Simulation summary

With PET-OMat-S (machine-learned potential), we obtain for Sc2S3 in C2/m, monoclinic (uniaxial [010] strain of -0.75%) a strain energy Es of 0.379 meV per atom and a uniaxial stress σ (positive in tension) of -0.770 GPa. With LDA, we obtain for Si6GeC5 in P31m, trigonal ([1-100]–[0001] shear strain: +3%) a strain energy Es of 3.993 meV per atom and a shear stress σs of 3.725 GPa. Calculations on ordered ZrMoAl0.75Ga0.25 in Amm2, orthorhombic (under biaxial strain of -1.2% in the (001) plane) with HSE06 (remark: doubtful) yield a strain energy Es of 5.310 meV per atom. Calculations on ordered Cs0.5Rb0.5CdP in P4mm, tetragonal (under biaxial strain of +1.6% in the (001) plane) with PET-MAD-S 1.6+D3(BJ) (machine-learned potential) yield a strain energy Es of 2.611 meV per atom and an avg. in-plane stress (+ = tension) of 0.900 GPa. With r2SCAN+D3(BJ), we obtain for InAl6N7 in R3m, rhombohedral (uniaxial [0001] strain of +1%) a strain energy Es of 1.445 meV per atom and a uniaxial stress σ (positive in tension) of 4.207 GPa. Calculations on HfAuAl in F-43m (+1% biaxial strain in the (001) plane) with SCAN yield a strain energy Es of 2.701 meV per atom and an avg. in-plane stress (+ = tension) of 2.179 GPa. Calculations on IrIn6 in P4/mmm (+3% biaxial strain in the (110) plane, other dimensions held) with PBEsol (remark: doubtful: two programs disagree under PBEsol) yield a strain energy Es of 15.08 meV per atom. With r2SCAN, we obtain for LiScC in F-43m (+2% uniaxial strain along [111], other dimensions held) a strain energy Es of 2.315 meV per atom and a uniaxial stress σ (positive in tension) of 3.248 GPa. Calculations on A-La2O3 ((10-10) biaxial strain, ε∥ = +2.4%, ε⊥ = 0) with rVV10 yield a strain energy Es of 13.97 meV per atom and an avg. in-plane stress (+ = tension) of 5.328 GPa. Calculations on delafossite CuAlO2 in R-3m, rhombohedral (under biaxial strain of +1% in the (10-10) plane) with r2SCAN+rVV10 yield a strain energy Es of 3.062 meV per atom and an avg. in-plane stress (+ = tension) of 4.904 GPa. Calculations on ordered ZnYCuAs1.5P0.5 in Cm, monoclinic (under biaxial strain of -1% in the (001) plane) with r2SCAN yield a strain energy Es of 1.519 meV per atom and an avg. in-plane stress (+ = tension) of -1.262 GPa. With r2SCAN+rVV10, we obtain for 2H-MoTe2 in P63/mmc (-1% biaxial strain in the (0001) plane) a strain energy Es of 2.696 meV per atom and an avg. in-plane stress (+ = tension) of -1.595 GPa.